[r²SCAN+rVV10 with HSE06 band edges] cubic Cs2TeCl6 (100)/kesterite Cu2ZnSnS4 (001): valence band lineup (film measured from the substrate) = -1.87 eV, conduction band lineup (film measured from the substrate) = -0.00907 eV
[r²SCAN+rVV10 with HSE06 band edges] Fd-3m Ag2MoO4(110) on Fd-3m Si(110): valence band lineup (film measured from the substrate) = -1.01 eV, conduction band lineup (film measured from the substrate) = 1.37 eV
[r²SCAN+rVV10 with HSE06 band edges] orthorhombic SrSi6N8 (100)/cubic CaO (100): valence band lineup (film measured from the substrate) = 1.68 eV, conduction band lineup (film measured from the substrate) = 0.812 eV
[r²SCAN+rVV10 with HSE06 band edges] Pm-3m KMgH3(110) on Pm-3m BaSnO3(110), fit 2: valence band lineup (film measured from the substrate) = 1.11 eV, conduction band lineup (film measured from the substrate) = 2.14 eV
[r²SCAN+rVV10 with HSE06 band edges] rhombohedral InGaZnO4 (11-20)/orthorhombic RuSb2 (010): valence band lineup (film measured from the substrate) = -1.87 eV, conduction band lineup (film measured from the substrate) = 0.597 eV
[r²SCAN+rVV10 with HSE06 band edges] B1 KI (110)/hexagonal CdSe (11-20): valence band lineup (film measured from the substrate) = -0.872 eV, conduction band lineup (film measured from the substrate) = 2.38 eV
[r²SCAN+rVV10 with HSE06 band edges] orthorhombic CaNb2O4 (010)/tetragonal RbAgO (100), lattice match 2: valence band lineup (film measured from the substrate) = 2.43 eV, conduction band lineup (film measured from the substrate) = 1.64 eV
[r²SCAN+rVV10 with HSE06 band edges] cubic NaF (100)/TiO2 (100) [P4_2/mnm]: valence band lineup (film measured from the substrate) = -0.126 eV, conduction band lineup (film measured from the substrate) = 5.34 eV
[r²SCAN+rVV10 with HSE06 band edges] hexagonal CdS (11-20)/cubic InSb (110): valence band lineup (film measured from the substrate) = -1.61 eV, conduction band lineup (film measured from the substrate) = 0.497 eV
[r²SCAN+rVV10 with HSE06 band edges] cubic La2Hf2O7 (110)/cubic AlP (110): valence band lineup (film measured from the substrate) = -2.21 eV, conduction band lineup (film measured from the substrate) = 1.43 eV
[r²SCAN+rVV10 with HSE06 band edges] Pnma SnSe(100) on I41/amd NbBO4(110), fit 2: valence band lineup (film measured from the substrate) = 3.96 eV, conduction band lineup (film measured from the substrate) = 0.643 eV
[r²SCAN+rVV10 with HSE06 band edges] rhombohedral CuAlO2 (01-12)/orthorhombic BaMgF4 (010): valence band lineup (film measured from the substrate) = 5.29 eV, conduction band lineup (film measured from the substrate) = -0.673 eV
[r²SCAN+rVV10 with HSE06 band edges] monoclinic InNbO4 (010)/tetragonal CuInSe2 (101): valence band lineup (film measured from the substrate) = -2.56 eV, conduction band lineup (film measured from the substrate) = 1.56 eV
[r²SCAN+rVV10 with HSE06 band edges] cubic TiPtSn (110)/monoclinic SrBi2O4 (100), lattice match 2: valence band lineup (film measured from the substrate) = 2.61 eV, conduction band lineup (film measured from the substrate) = 0.277 eV
[r²SCAN+rVV10 with HSE06 band edges] Pnma LaScO3(001) on F-43m InP(110): valence band lineup (film measured from the substrate) = -2.43 eV, conduction band lineup (film measured from the substrate) = 2.03 eV
[r²SCAN+rVV10 with HSE06 band edges] orthorhombic MoO3 (100)/cubic BaZrO3 (100): valence band lineup (film measured from the substrate) = -1.55 eV, conduction band lineup (film measured from the substrate) = -3.02 eV